Calculated properties

With r2SCAN meta-GGA, we obtain for ScRe4N3 (P-6m2) a mean atomic volume of 11.3 A^3/atom.